{"compound": "perovskite-type SrZrO₃ in which barium replaces 2 of the strontium atoms in 8 formula units", "system": "single SQS realization in space group P21/m, no external stress, a ≤ b ≤ c in the pseudocubic frame", "method": "LDA", "remark": "the same calculation in r2SCAN+rVV10 missed its lab check", "a-axis soft-mode frequency [cm^-1]": 117, "b-axis soft-mode frequency [cm^-1]": 131, "soft TO mode frequency for E ∥ c [cm^-1]": 151, "fraction of the a-axis ionic permittivity due to the soft mode": 0.19, "Δε_soft/ε_ion along b": 0.14, "fractional soft-mode contribution to ε_ion along c": 0.15}
{"compound": "perovskite-type SrTiO₃ co-doped on the Sr sublattice with 1 Bi and 1 Na per 4 formula units", "system": "cell relaxed to zero stress, most favorable configuration found, in space group Pm, pseudocubic coordinate system with a ≤ b ≤ c", "method": "r2SCAN+rVV10", "remark": "this method missed its lab check; the cell is polar, so this may be a frozen ferroelectric's response; omits the quantum motion that keeps real SrTiO3 non-polar", "a-axis soft-mode frequency [cm^-1]": 80, "b-axis soft-mode frequency [cm^-1]": 112, "soft TO mode frequency for E ∥ c [cm^-1]": 49, "fraction of the a-axis ionic permittivity due to the soft mode": 0.22, "Δε_soft/ε_ion along b": 0.14, "fractional soft-mode contribution to ε_ion along c": 0.14}
{"compound": "Sr₂TiO₄ (Ruddlesden-Popper)", "system": "(001) film at +3% biaxial strain, space group Aea2, the ideal Ruddlesden-Popper cell's axes a ≤ b", "method": "LDA", "remark": "the same calculation in r2SCAN+rVV10 missed its lab check; functionals give different space groups; the cell is polar, so this may be a frozen ferroelectric's response; r2SCAN+rVV10 missed a lab check of how strain shifts anatase's soft mode", "a-axis soft-mode frequency [cm^-1]": 102, "b-axis soft-mode frequency [cm^-1]": 102, "soft TO mode frequency for E ∥ c [cm^-1]": 223, "fraction of the a-axis ionic permittivity due to the soft mode": 0.46, "Δε_soft/ε_ion along b": 0.46, "fractional soft-mode contribution to ε_ion along c": 0.31}
{"compound": "(Er, H) co-doped rutile TiO₂ (1 Ti-site Er and 1 interstitial H in 8 f.u.)", "system": "stress-free P1 cell, most stable atomic arrangement found, axes from the ideal rutile unit cell (a ≤ b)", "method": "LDA", "remark": "the same calculation in r2SCAN+rVV10 missed its lab check; undoped rutile TiO2 comes out much too soft", "a-axis soft-mode frequency [cm^-1]": 181, "b-axis soft-mode frequency [cm^-1]": 181, "soft TO mode frequency for E ∥ c [cm^-1]": 105, "fraction of the a-axis ionic permittivity due to the soft mode": 0.25, "Δε_soft/ε_ion along b": 0.46, "fractional soft-mode contribution to ε_ion along c": 0.26}
{"compound": "rutile-based superlattice of TiO₂ and HfO₂ layered parallel to the (001) plane", "system": "I4̄ phase, 2/2 cation-layer periodicity, no external stress, ideal rutile frame with a ≤ b", "method": "PBEsol", "remark": "the same calculation in r2SCAN+rVV10 missed its lab check; functionals give different space groups; undoped rutile TiO2 comes out much too soft", "a-axis soft-mode frequency [cm^-1]": 88, "b-axis soft-mode frequency [cm^-1]": 88, "soft TO mode frequency for E ∥ c [cm^-1]": 163, "fraction of the a-axis ionic permittivity due to the soft mode": 0.12, "Δε_soft/ε_ion along b": 0.12, "fractional soft-mode contribution to ε_ion along c": 0.10}
{"compound": "anatase TiO2", "system": "(001) film strained 50% of the way to the lattice of CaRuO3, space group I41/amd, the ideal anatase cell's axes a ≤ b", "method": "LDA", "remark": "the same calculation in r2SCAN+rVV10 missed its lab check; r2SCAN+rVV10 missed a lab check of how strain shifts anatase's soft mode", "a-axis soft-mode frequency [cm^-1]": 234, "b-axis soft-mode frequency [cm^-1]": 234, "soft TO mode frequency for E ∥ c [cm^-1]": 349, "fraction of the a-axis ionic permittivity due to the soft mode": 0.79, "Δε_soft/ε_ion along b": 0.79, "fractional soft-mode contribution to ε_ion along c": 1}
{"compound": "Sr₂ZrO₄ (Ruddlesden-Popper)", "system": "(001) film coherently strained by +2% in plane, P42/ncm, undistorted RP cell frame with a ≤ b", "method": "LDA", "remark": "the same calculation in r2SCAN+rVV10 missed its lab check; r2SCAN+rVV10 missed a lab check of how strain shifts anatase's soft mode", "a-axis soft-mode frequency [cm^-1]": 170, "b-axis soft-mode frequency [cm^-1]": 170, "soft TO mode frequency for E ∥ c [cm^-1]": 172, "fraction of the a-axis ionic permittivity due to the soft mode": 0.48, "Δε_soft/ε_ion along b": 0.48, "fractional soft-mode contribution to ε_ion along c": 0.34}
{"compound": "perovskite CaTiO3 with 2 Zr for Ti in 8 formula units", "system": "one quasi-random cell, stress-free, space group P1, pseudocubic axes a ≤ b ≤ c", "method": "PBEsol", "remark": "the same calculation in r2SCAN+rVV10 missed its lab check; functionals give different space groups; the cell is polar, so this may be a frozen ferroelectric's response", "a-axis soft-mode frequency [cm^-1]": 44, "b-axis soft-mode frequency [cm^-1]": 115, "soft TO mode frequency for E ∥ c [cm^-1]": 48, "fraction of the a-axis ionic permittivity due to the soft mode": 0.66, "Δε_soft/ε_ion along b": 0.38, "fractional soft-mode contribution to ε_ion along c": 0.13}
{"compound": "anatase polymorph of TiO₂ with 1 O-site vacancy and substitution of 1 Ti by Sr per 12 formula units", "system": "stress-free P1 structure, lowest-energy arrangement identified, parent anatase axes, a ≤ b", "method": "r2SCAN+rVV10", "remark": "this method missed its lab check; the anatase cell is partly reconstructed", "a-axis soft-mode frequency [cm^-1]": 230, "b-axis soft-mode frequency [cm^-1]": 59, "soft TO mode frequency for E ∥ c [cm^-1]": 287, "fraction of the a-axis ionic permittivity due to the soft mode": 0.09, "Δε_soft/ε_ion along b": 0.14, "fractional soft-mode contribution to ε_ion along c": 0.13}
{"compound": "perovskite-type SrTiO₃ in which barium replaces 4 of the strontium atoms in 8 formula units", "system": "one quasi-random cell, (001) film clamped to the lattice of SrRuO3, space group P42mc, pseudocubic axes a ≤ b", "method": "r2SCAN+rVV10", "remark": "this method missed its lab check; for one orientation of the dopants; the cell is polar, so this may be a frozen ferroelectric's response; r2SCAN+rVV10 missed a lab check of how strain shifts anatase's soft mode; omits the quantum motion that keeps real SrTiO3 non-polar", "a-axis soft-mode frequency [cm^-1]": 77, "b-axis soft-mode frequency [cm^-1]": 77, "soft TO mode frequency for E ∥ c [cm^-1]": 165, "fraction of the a-axis ionic permittivity due to the soft mode": 0.95, "Δε_soft/ε_ion along b": 0.95, "fractional soft-mode contribution to ε_ion along c": 0.25}
{"compound": "perovskite SrTiO3 with 2 interstitial H and 1 Sr vacancy in 4 formula units", "system": "lowest arrangement found, stress-free, space group Cm, pseudocubic axes a ≤ b ≤ c", "method": "r2SCAN+rVV10", "remark": "this method missed its lab check; the cell is polar, so this may be a frozen ferroelectric's response; omits the quantum motion that keeps real SrTiO3 non-polar", "a-axis soft-mode frequency [cm^-1]": 98, "b-axis soft-mode frequency [cm^-1]": 119, "soft TO mode frequency for E ∥ c [cm^-1]": 77, "fraction of the a-axis ionic permittivity due to the soft mode": 0.19, "Δε_soft/ε_ion along b": 0.15, "fractional soft-mode contribution to ε_ion along c": 0.12}
{"compound": "perovskite CaZrO3", "system": "(001) film at +1% biaxial strain, space group P21/m, pseudocubic axes a ≤ b", "method": "PBEsol", "remark": "the same calculation in r2SCAN+rVV10 missed its lab check; r2SCAN+rVV10 missed a lab check of how strain shifts anatase's soft mode", "a-axis soft-mode frequency [cm^-1]": 116, "b-axis soft-mode frequency [cm^-1]": 75, "soft TO mode frequency for E ∥ c [cm^-1]": 167, "fraction of the a-axis ionic permittivity due to the soft mode": 0.22, "Δε_soft/ε_ion along b": 0.71, "fractional soft-mode contribution to ε_ion along c": 0.12}
{"compound": "rutile-phase TiO₂ with 1 substitutional Ge on the Ti sublattice per 8-formula-unit supercell", "system": "(101) film commensurately strained to IrO₂, P1̄ symmetry, axes in the ideal rutile setting", "method": "LDA", "remark": "the same calculation in r2SCAN+rVV10 missed its lab check; r2SCAN+rVV10 missed a lab check of how strain shifts anatase's soft mode; undoped rutile TiO2 comes out much too soft", "a-axis soft-mode frequency [cm^-1]": 85, "b-axis soft-mode frequency [cm^-1]": 85, "soft TO mode frequency for E ∥ c [cm^-1]": 114, "fraction of the a-axis ionic permittivity due to the soft mode": 0.21, "Δε_soft/ε_ion along b": 0.10, "fractional soft-mode contribution to ε_ion along c": 0.37}
{"compound": "Ruddlesden-Popper Ca4Zr3O10", "system": "stress-free, space group P21/c, the ideal Ruddlesden-Popper cell's axes a ≤ b", "method": "r2SCAN+rVV10", "remark": "this method missed its lab check; the Ruddlesden-Popper cell can't hold tilts that may lower it", "a-axis soft-mode frequency [cm^-1]": 211, "b-axis soft-mode frequency [cm^-1]": 211, "soft TO mode frequency for E ∥ c [cm^-1]": 93, "fraction of the a-axis ionic permittivity due to the soft mode": 0.11, "Δε_soft/ε_ion along b": 0.11, "fractional soft-mode contribution to ε_ion along c": 0.10}
{"compound": "rutile TiO2 with 2 Sb for Ti and 2 N for O in 8 formula units", "system": "lowest arrangement found, stress-free, space group Imm2, the ideal rutile cell's axes a ≤ b", "method": "LDA", "remark": "the same calculation in r2SCAN+rVV10 missed its lab check; functionals disagree on whether it's polar; the cell is polar, so this may be a frozen ferroelectric's response; undoped rutile TiO2 comes out much too soft", "a-axis soft-mode frequency [cm^-1]": 49, "b-axis soft-mode frequency [cm^-1]": 49, "soft TO mode frequency for E ∥ c [cm^-1]": 142, "fraction of the a-axis ionic permittivity due to the soft mode": 0.40, "Δε_soft/ε_ion along b": 0.40, "fractional soft-mode contribution to ε_ion along c": 0.10}
{"compound": "Sr₃Zr₂O₇ (Ruddlesden-Popper)", "system": "(001) film at +2% biaxial strain, space group Cmc21, the ideal Ruddlesden-Popper cell's axes a ≤ b", "method": "r2SCAN+rVV10", "remark": "this method missed its lab check; the cell is polar, so this may be a frozen ferroelectric's response; r2SCAN+rVV10 missed a lab check of how strain shifts anatase's soft mode", "a-axis soft-mode frequency [cm^-1]": 95, "b-axis soft-mode frequency [cm^-1]": 95, "soft TO mode frequency for E ∥ c [cm^-1]": 150, "fraction of the a-axis ionic permittivity due to the soft mode": 0.16, "Δε_soft/ε_ion along b": 0.16, "fractional soft-mode contribution to ε_ion along c": 0.21}